the aqueous cleavage of the B-F bond of [BF3-F]⁻ by OH⁻, 3 further explicit waters, etchant at 1 mol/L, direct path with no adduct by r²SCAN-D4/SMD//B3LYP-D4 (remark: this method missed its lab check; continuum solvation is poor at so high a charge) -> Gibbs energy of the reactant complex relative to the separated reactants (25 °C) 31.1 kJ/mol, Gibbs energy of the transition state relative to the separated reactants (B-O forms, B-F breaks and H transfer, 25 °C) 182.4 kJ/mol, Gibbs energy of the product complex relative to the separated reactants (25 °C) -9.6 kJ/mol
aqueous cleavage of the Si-O bond of Si(OH)-O at a corner of the prism Si6O9, on the edge between its two triangles, whose other corners bear H (a cluster model of SiO2) by water, associative reaction in pure water with 3 more waters included explicitly by PBE0-D3(BJ)/SMD//B3LYP-D4 (remark: this method missed its lab check) -> Gibbs energy of the reactant complex relative to the separated reactants (25 °C) 10.5 kJ/mol, Gibbs energy of the first transition state relative to the separated reactants (Si-O forms, 25 °C) 50.9 kJ/mol, Gibbs energy of the first intermediate relative to the separated reactants (adduct, 25 °C) 45.0 kJ/mol, Gibbs energy of the second intermediate relative to the separated reactants (adduct, 25 °C) 72.5 kJ/mol, Gibbs energy of the third transition state relative to the separated reactants (Si-O breaks and 2 H transfers, 25 °C) 94.1 kJ/mol, Gibbs energy of the product complex relative to the separated reactants (25 °C) 6.8 kJ/mol
the aqueous oxidation of the Ge-Si bond of Ge(SiH3)2(OH)-SiH3 (a cluster model of SiGe) by peracetic acid, 3 further explicit waters, etchant at 1 mol/L, multistep oxidation by ωB97M-V/SMD//B3LYP-D4 (remark: this method missed its lab check) -> Gibbs energy of the reactant complex relative to the separated reactants (25 °C) 16.9 kJ/mol, Gibbs energy of the intermediate relative to the separated reactants (with the bond whole, 25 °C) 53.1 kJ/mol, Gibbs energy of the second transition state relative to the separated reactants (Ge-O forms, Ge-Si breaks and O-O breaks, 25 °C) 68.8 kJ/mol, Gibbs energy of the product complex relative to the separated reactants (25 °C) -427.4 kJ/mol
aqueous cleavage of the Si-O bond of Si(CH2NH2)(OH)2-OSiH3 (a cluster model of a low-k film or a silane's monolayer) by HF2⁻, 3 additional explicit H₂O, etchant at 1 mol L⁻¹, associative reaction path by PBE0-D3(BJ)/SMD//B3LYP-D4 (remark: this method missed its lab check) -> Gibbs energy of the reactant complex relative to the separated reactants (25 °C) -42.8 kJ/mol, Gibbs energy of the first transition state relative to the separated reactants (Si-F forms, 25 °C) -15.9 kJ/mol, Gibbs energy of the intermediate relative to the separated reactants (adduct, 25 °C) -35.9 kJ/mol, Gibbs energy of the second transition state relative to the separated reactants (Si-O breaks, 25 °C) 3.5 kJ/mol, Gibbs energy of the product complex relative to the separated reactants (25 °C) -28.3 kJ/mol
the aqueous cleavage of the In-N bond of InCl2(H2O)-NH2 (a cluster model of InN) by H3PO4, 3 further explicit waters, etchant at 1 mol/L, a path on which the metal first binds the new group by LC-ωPBE-D3(BJ)/SMD//B3LYP-D4 (remark: this method missed its lab check; includes the metal's uptake of water; the metal may hold too few waters) -> Gibbs energy of the reactant complex relative to the separated reactants (25 °C) -31.5 kJ/mol, Gibbs energy of the first transition state relative to the separated reactants (In-O forms, 25 °C) -6.0 kJ/mol, Gibbs energy of the intermediate relative to the separated reactants (with the bond whole and a new group other than water on the metal, 25 °C) -49.5 kJ/mol, Gibbs energy of the second transition state relative to the separated reactants (In-N breaks, 25 °C) 19.2 kJ/mol, Gibbs energy of the product complex relative to the separated reactants (25 °C) -45.0 kJ/mol
HF attack on cluster-modeled low-k organosilicate (SiF3-CH3) in water with Si-C bond rupture, no further explicit waters, etchant at 1 mol/L, direct path with no adduct by ωB97M-V/SMD//B3LYP-D4 (remark: this method missed its lab check) -> Gibbs energy of the reactant complex relative to the separated reactants (25 °C) 21.3 kJ/mol, Gibbs energy of the transition state relative to the separated reactants (Si-F forms, Si-C breaks and H transfer, 25 °C) 168.4 kJ/mol, Gibbs energy of the product complex relative to the separated reactants (25 °C) -71.5 kJ/mol
wet-etch step in which aqueous OH⁻ cleaves Ge(OH)3-H at the Ge-H bond, 3 additional explicit H₂O, etchant at 1 mol L⁻¹, associative reaction path by LC-ωPBE-D3(BJ)/SMD//B3LYP-D4 (remark: this method missed its lab check) -> Gibbs energy of the reactant complex relative to the separated reactants (25 °C) 12.5 kJ/mol, Gibbs energy of the first transition state relative to the separated reactants (Ge-O forms and H transfer, 25 °C) 36.6 kJ/mol, Gibbs energy of the first intermediate relative to the separated reactants (adduct, 25 °C) 15.8 kJ/mol, Gibbs energy of the second transition state relative to the separated reactants (Ge-H breaks, 25 °C) 100.8 kJ/mol, Gibbs energy of the second intermediate relative to the separated reactants (with the bond broken and a new group on the center, 25 °C) 88.1 kJ/mol, Gibbs energy of the third transition state relative to the separated reactants (H transfer, 25 °C) 92.4 kJ/mol
the aqueous cleavage of the Si-O bond of Si(OH)3-OGe(OH)3 (a cluster model of SiGe's oxide) by F⁻, 3 further explicit waters, etchant at 1 mol/L, associative path by r²SCAN-D4/SMD//B3LYP-D4 (remark: this method missed its lab check) -> Gibbs energy of the reactant complex relative to the separated reactants (25 °C) -10.7 kJ/mol, Gibbs energy of the first transition state relative to the separated reactants (Si-F forms, 25 °C) 25.5 kJ/mol, Gibbs energy of the intermediate relative to the separated reactants (adduct, 25 °C) 4.4 kJ/mol, Gibbs energy of the second transition state relative to the separated reactants (Si-O breaks, 25 °C) 39.0 kJ/mol, Gibbs energy of the product complex relative to the separated reactants (25 °C) 7.0 kJ/mol
aqueous cleavage of the Si-O bond of Si(CH(CH3)2)(OH)2-OSiH3 (a cluster model of a low-k film or a silane's monolayer) by HF, 3 additional explicit H₂O, etchant at 1 mol L⁻¹, associative reaction path by ωB97M-V/SMD//B3LYP-D4 (remark: this method missed its lab check) -> Gibbs energy of the reactant complex relative to the separated reactants (25 °C) 20.8 kJ/mol, Gibbs energy of the first transition state relative to the separated reactants (Si-F forms and H transfer, 25 °C) 65.5 kJ/mol, Gibbs energy of the first intermediate relative to the separated reactants (adduct, 25 °C) 62.7 kJ/mol, Gibbs energy of the second intermediate relative to the separated reactants (adduct, 25 °C) 47.0 kJ/mol, Gibbs energy of the third transition state relative to the separated reactants (Si-O breaks, 25 °C) 47.8 kJ/mol, Gibbs energy of the product complex relative to the separated reactants (25 °C) 12.3 kJ/mol
cleavage of the Si–O bond by the oxygen atom of NH2OH in a Si(OH)3-OSiH3 cluster representing SiO2 in water, 3 additional explicit H₂O, etchant at 1 mol L⁻¹, associative reaction path by LC-ωPBE-D3(BJ)/SMD//B3LYP-D4 (remark: this method missed its lab check) -> Gibbs energy of the reactant complex relative to the separated reactants (25 °C) 15.8 kJ/mol, Gibbs energy of the first transition state relative to the separated reactants (Si-O forms, 25 °C) 50.0 kJ/mol, Gibbs energy of the first intermediate relative to the separated reactants (adduct, 25 °C) 35.4 kJ/mol, Gibbs energy of the second intermediate relative to the separated reactants (adduct, 25 °C) 88.5 kJ/mol, Gibbs energy of the product complex relative to the separated reactants (25 °C) 44.7 kJ/mol
aqueous-phase reaction of F⁻ with Si(OH)3-SiH3 (Si cluster model) that breaks the Si-Si bond, 4 additional explicit H₂O, etchant at 1 mol L⁻¹, associative reaction path by DLPNO-CCSD(T)/CBS//B3LYP-D4 plus ωB97M-V/SMD solvation (remark: this method missed its lab check) -> Gibbs energy of the reactant complex relative to the separated reactants (25 °C) 12.8 kJ/mol, Gibbs energy of the first transition state relative to the separated reactants (Si-F forms, 25 °C) 44.6 kJ/mol, Gibbs energy of the first intermediate relative to the separated reactants (adduct, 25 °C) 24.5 kJ/mol, Gibbs energy of the second transition state relative to the separated reactants (Si-Si breaks, 25 °C) 49.9 kJ/mol, Gibbs energy of the second intermediate relative to the separated reactants (with the bond broken and a new group on the center, 25 °C) 20.6 kJ/mol, Gibbs energy of the third transition state relative to the separated reactants (H transfer, 25 °C) 21.8 kJ/mol
the aqueous cleavage of the Si-N bond of Si(NH2)2F-NHSiH3 (a cluster model of silicon nitride) by F⁻, 6 further explicit waters, etchant at 1 mol/L, associative path by ωB97M-V/C-PCM//B3LYP-D4 (remark: this method missed its lab check) -> Gibbs energy of the reactant complex relative to the separated reactants (25 °C) 20.6 kJ/mol, Gibbs energy of the first transition state relative to the separated reactants (Si-O forms, 25 °C) 49.2 kJ/mol, Gibbs energy of the first intermediate relative to the separated reactants (adduct, 25 °C) 42.1 kJ/mol, Gibbs energy of the second transition state relative to the separated reactants (2 H transfers, 25 °C) 60.0 kJ/mol, Gibbs energy of the second intermediate relative to the separated reactants (adduct, 25 °C) 49.9 kJ/mol, Gibbs energy of the third transition state relative to the separated reactants (H transfer, 25 °C) 55.0 kJ/mol
aqueous cleavage of the Sn-O bond of Sn(CH3)(OH)2-OSn(OH)2CH3 (a cluster model of a tin-oxo resist) by two HF, 3 extra explicit H2O, [preassociated etchant] = 1 M, via initial coordination of the entering group to the metal by PBE0-D3(BJ)/SMD//B3LYP-D4 (remark: this method missed its lab check; includes the metal's uptake of water; the metal may hold too few waters; forms with a further bridge, which can be much lower, were left out) -> Gibbs energy of the reactant complex relative to the separated reactants (25 °C) -19.5 kJ/mol, Gibbs energy of the first transition state relative to the separated reactants (Sn-F forms, 25 °C) 10.8 kJ/mol, Gibbs energy of the first intermediate relative to the separated reactants (with the bond whole and a new group other than water on the metal, 25 °C) -22.9 kJ/mol, Gibbs energy of the second intermediate relative to the separated reactants (with the bond whole and a new group other than water on the metal, 25 °C) -38.4 kJ/mol, Gibbs energy of the third intermediate relative to the separated reactants (with the bond whole and a new group other than water on the metal, 25 °C) -60.2 kJ/mol, Gibbs energy of the fourth transition state relative to the separated reactants (3 H transfers, 25 °C) -32.9 kJ/mol
aqueous Ga–As oxidation reaction between Br2 and the Ga(OH)2(H2O)–AsH2 molecular cluster model of GaAs, with 3 extra water molecules treated explicitly, 1 mol L⁻¹ etchant, oxidation via a multistep mechanism by PBE0-D3(BJ)/SMD//B3LYP-D4 (remark: this method missed its lab check; includes the metal's uptake of water; the metal may hold too few waters) -> Gibbs energy of the reactant complex relative to the separated reactants (25 °C) 0.3 kJ/mol, Gibbs energy of the first intermediate relative to the separated reactants (with the bond whole and no new group other than water on the metal after the oxidant has split, 25 °C) -139.8 kJ/mol, Gibbs energy of the second intermediate relative to the separated reactants (with the bond whole and no new group other than water on the metal after the oxidant has split, 25 °C) -171.5 kJ/mol, Gibbs energy of the third transition state relative to the separated reactants (Ga-Br forms, Ga-As breaks and As-Br breaks, 25 °C) -157.2 kJ/mol, Gibbs energy of the product complex relative to the separated reactants (25 °C) -234.7 kJ/mol
aqueous reaction Si(OH)2F-NHSiH3 + HF + H3O⁺ (Si–N cleavage, silicon nitride cluster model), explicit solvation by 3 extra waters, 1 molar etchant in preassociated form, associative channel by r²SCAN-D4/SMD//B3LYP-D4 (remark: this method missed its lab check) -> Gibbs energy of the reactant complex relative to the separated reactants (25 °C) 25.9 kJ/mol, Gibbs energy of the first transition state relative to the separated reactants (Si-F forms and H transfer, 25 °C) 36.9 kJ/mol, Gibbs energy of the intermediate relative to the separated reactants (adduct, 25 °C) -25.4 kJ/mol, Gibbs energy of the second transition state relative to the separated reactants (Si-N breaks, 25 °C) -6.7 kJ/mol, Gibbs energy of the product complex relative to the separated reactants (25 °C) -62.8 kJ/mol
cleavage of the Ge-H bond in GeH(GeH3)2-H (Ge cluster model) by aqueous HF2⁻, no further explicit waters, etchant at 1 mol/L, direct path with no adduct by r²SCAN-D4/SMD//B3LYP-D4 (remark: this method missed its lab check; with so few waters the separated reactants lie too high, so the etchant seems too reactive) -> Gibbs energy of the reactant complex relative to the separated reactants (25 °C) 23.6 kJ/mol, Gibbs energy of the transition state relative to the separated reactants (Ge-F forms, Ge-H breaks and H transfer, 25 °C) 111.3 kJ/mol, Gibbs energy of the product complex relative to the separated reactants (25 °C) 18.5 kJ/mol
oxidation of the Si–H bond in the silicon cluster model SiH(SiH3)2–H by aqueous Cl2, extra explicit H2O: 3, etchant: 1 mol/L, mechanism: one-step oxidation by ωB97M-V/SMD//B3LYP-D4 (remark: this method missed its lab check) -> Gibbs energy of the reactant complex relative to the separated reactants (25 °C) 28.8 kJ/mol, Gibbs energy of the transition state relative to the separated reactants (Si-O forms, H-Cl forms, Si-H breaks, Cl-Cl breaks and 2 H transfers, 25 °C) 52.8 kJ/mol, Gibbs energy of the product complex relative to the separated reactants (25 °C) -291.0 kJ/mol
wet-etch step in which HF in water breaks the Si-O bond of the SiO2 cluster model Si(OSiH3)(OH)2-OSiH3, 2 additional explicit H₂O, etchant at 1 mol L⁻¹, associative reaction path by ωB97M-V/C-PCM//B3LYP-D4 (remark: this method missed its lab check) -> Gibbs energy of the reactant complex relative to the separated reactants (25 °C) 27.9 kJ/mol, Gibbs energy of the first transition state relative to the separated reactants (Si-F forms and 2 H transfers, 25 °C) 76.9 kJ/mol, Gibbs energy of the first intermediate relative to the separated reactants (adduct, 25 °C) 58.8 kJ/mol, Gibbs energy of the second intermediate relative to the separated reactants (adduct, 25 °C) 44.6 kJ/mol, Gibbs energy of the third transition state relative to the separated reactants (Si-O breaks, 25 °C) 45.7 kJ/mol, Gibbs energy of the product complex relative to the separated reactants (25 °C) 19.7 kJ/mol
the aqueous cleavage of the Si-O bond of Si(OH)3-OSiH3 (a cluster model of SiO2) by water, no further explicit waters, etchant at 1 mol/L, associative path by DLPNO-CCSD(T)/CBS//B3LYP-D4 plus ωB97M-V/SMD solvation (remark: this method missed its lab check) -> Gibbs energy of the reactant complex relative to the separated reactants (25 °C) 10.2 kJ/mol, Gibbs energy of the first transition state relative to the separated reactants (Si-O forms, 25 °C) 106.5 kJ/mol, Gibbs energy of the intermediate relative to the separated reactants (adduct, 25 °C) 101.5 kJ/mol, Gibbs energy of the second transition state relative to the separated reactants (Si-O breaks and H transfer, 25 °C) 152.6 kJ/mol, Gibbs energy of the product complex relative to the separated reactants (25 °C) 32.4 kJ/mol
wet-etch step in which aqueous HF2⁻ cleaves Si(OH)2F-H at the Si-H bond, 3 additional explicit H₂O, etchant at 1 mol L⁻¹, associative reaction path by LC-ωPBE-D3(BJ)/SMD//B3LYP-D4 (remark: this method missed its lab check) -> Gibbs energy of the reactant complex relative to the separated reactants (25 °C) 9.6 kJ/mol, Gibbs energy of the first transition state relative to the separated reactants (Si-F forms, 25 °C) 28.3 kJ/mol, Gibbs energy of the intermediate relative to the separated reactants (adduct, 25 °C) 9.0 kJ/mol, Gibbs energy of the second transition state relative to the separated reactants (Si-H breaks and H transfer, 25 °C) 63.9 kJ/mol, Gibbs energy of the product complex relative to the separated reactants (25 °C) -88.3 kJ/mol
Si-Si bond cleavage in Si(OH)3-SiH3 (a cluster model of silicon) by OH⁻ in aqueous solution, 6 additional explicit H₂O, etchant at 1 mol L⁻¹, associative reaction path by LC-ωPBE-D3(BJ)/SMD//B3LYP-D4 (remark: this method missed its lab check) -> Gibbs energy of the reactant complex relative to the separated reactants (25 °C) -19.3 kJ/mol, Gibbs energy of the first transition state relative to the separated reactants (Si-O forms and H transfer, 25 °C) 38.6 kJ/mol, Gibbs energy of the first intermediate relative to the separated reactants (adduct, 25 °C) 16.5 kJ/mol, Gibbs energy of the second transition state relative to the separated reactants (Si-Si breaks, 25 °C) 31.3 kJ/mol, Gibbs energy of the second intermediate relative to the separated reactants (with the bond broken and a new group on the center, 25 °C) -7.5 kJ/mol, Gibbs energy of the third transition state relative to the separated reactants (H transfer, 25 °C) -0.4 kJ/mol
H3PO4 attack on cluster-modeled low-k organosilicate (Si(CH3)2(OH)-OSiH3) in water with Si-O bond rupture, adduct-free direct pathway, 1 M etchant, 3 added explicit waters by LC-ωPBE-D3(BJ)/SMD//B3LYP-D4 (remark: this method missed its lab check) -> Gibbs energy of the reactant complex relative to the separated reactants (25 °C) 18.8 kJ/mol, Gibbs energy of the transition state relative to the separated reactants (Si-O forms, Si-O breaks and 2 H transfers, 25 °C) 95.4 kJ/mol, Gibbs energy of the product complex relative to the separated reactants (25 °C) 17.6 kJ/mol
aqueous cleavage of the Si-O bond of SiF-O at a corner of the cage Si4O6, whose other corners bear H (a cluster model of SiO2) by F⁻, 3 additional explicit H₂O, etchant at 1 mol L⁻¹, associative reaction path by LC-ωPBE-D3(BJ)/SMD//B3LYP-D4 (remark: this method missed its lab check) -> Gibbs energy of the reactant complex relative to the separated reactants (25 °C) 44.4 kJ/mol, Gibbs energy of the intermediate relative to the separated reactants (adduct, 25 °C) -11.5 kJ/mol, Gibbs energy of the second transition state relative to the separated reactants (Si-O breaks, 25 °C) 8.0 kJ/mol, Gibbs energy of the product complex relative to the separated reactants (25 °C) -71.6 kJ/mol
wet-etch step in which H3PO4 in water breaks the Al-Sb bond of the AlSb cluster model Al(OH)2(H2O)-SbH2, with 3 extra explicit water molecules and 1 M etchant, route where the new group first attaches to the metal by ωB97M-V/SMD//B3LYP-D4 (remark: this method missed its lab check; includes the metal's uptake of water; the metal may hold too few waters) -> Gibbs energy of the reactant complex relative to the separated reactants (25 °C) -15.1 kJ/mol, Gibbs energy of the first transition state relative to the separated reactants (Al-O forms, 25 °C) 19.2 kJ/mol, Gibbs energy of the first intermediate relative to the separated reactants (with the bond whole and a new group other than water on the metal, 25 °C) -40.1 kJ/mol, Gibbs energy of the second transition state relative to the separated reactants (Al-Sb breaks, 25 °C) -5.2 kJ/mol, Gibbs energy of the second intermediate relative to the separated reactants (with the bond broken and a new group other than water on the metal, 25 °C) -19.7 kJ/mol, Gibbs energy of the third transition state relative to the separated reactants (H transfer, 25 °C) -15.0 kJ/mol